First-principles data

According to HSE06-D3(BJ)//r2SCAN+rVV10, MoO2Cl2 adsorbed on a-Ta2O5 with an OH site density of 4.7 sites/nm² (1.27 nm² cell) (remark: not checked against measurements; includes a surface proton's move; one patch of a glass that a learned potential made; the slab has a lower form) has an energy of molecular adsorption, with negative values meaning bound of -1.93 eV.
According to HSE06 on r2SCAN geometries, an O atom (bonded to 1 In, 1 Ga and 2 Zn; 3.47 Å from the defect) at interstitial H (charge -1; as a hydroxyl; nearest metals Ga at 2.4 Å, Ga at 2.5 Å, Zn at 2.5 Å, Ga at 2.8 Å and In at 2.8 Å) in amorphous InGaZnO4 (cooled at 3 K/ps) (remark: such values missed their lab check; a learned potential made the glass; the structure isn't a minimum in HSE06; metals trap two of the electrons, and in HSE06 such forms are almost never as stable as charge +1; includes a lasting rearrangement of the glass) has a C_Q(¹⁷O) of 3.31 MHz.
According to GGA-PBEsol, a 2-atom Pt cluster on bare ZrN(100) (lowest form found, unreacted with the surface) (remark: the same calculation in r2SCAN+rVV10 missed its lab check; the program warned about an electronic state) has an energy released per atom on forming the adsorbed cluster from free gas-phase atoms (positive if exothermic) of 5.35 eV.
At the B3LYP-D4/C-PCM level, the Si–O bond-breaking reaction of water with Si(OH)3-OSi(OH)3 (a cluster mimicking SiO2) promoted by aqueous ethane-1,2-diamine (3 further explicit waters, etchant at 1 mol/L, associative path) (remark: this method missed its lab check) shows a ΔG at 25 °C from the lower to the upper of the two points defining the ωB97M-V barrier of 31.6 kJ/mol.
According to HSE06 on r2SCAN geometries, ZnO (P63mc) with H on 2.08% of the O sites (8.8×10²⁰ cm⁻³) (periodic array of neutral dopants, at the undoped r2SCAN lattice, site symmetry 3m, no spin-orbit coupling) (remark: this method missed its lab check; another form is close in energy, and other methods may prefer it) has a calculated Δ(EC − EV) on doping for the host-like band edges of 0.081 eV.
At the r2SCAN+rVV10 level, β-Si3N4(0001) with 6.0 F and 6.0 NH per nm², after replacing 2.7 N per nm² by 3 F each (1.50 nm² cell) (remark: a rebuilt layer, which a real surface needn't reach; from a provisional projection; this coverage is unstable against its neighbours, or a lower structure was missed) shows an ICOHP before modification, averaged over the intact back bonds between N and lifted surface Si bound to 2 added F of -8.20 eV and a ⟨ICOHP⟩ of intact Si–N back bonds after modification (lifted surface Si carrying 2 added F) of -8.55 eV.
According to PBEsol on r2SCAN geometries, shear displacement of 1/3[-12-10] across the (10-10) slip plane in hexagonal magnesium (Mg) (P63/mmc) (remark: not checked against measurements) has an unstable stacking energy, atoms relaxed only perpendicular to the fault plane of 213 mJ/m².
At the r2SCAN+rVV10 level, a C atom (bonded to H and 2 C; one of 3 alike) of intact adsorbed pyridine on amorphous Al2O3 surface with F at an areal density of 7.2 atoms/nm² (coverage 0.90 per nm²) (remark: one small patch, and a learned potential made the glass; the surface is metastable, as it has a lower form) shows a bond length d(C-H) of 1.08 Å, a minimum C–C bond length of 1.38 Å, a largest bond length d(C–C) of 1.39 Å and a height h above the top non-H atom of the adsorbate-free slab of 2.2 Å.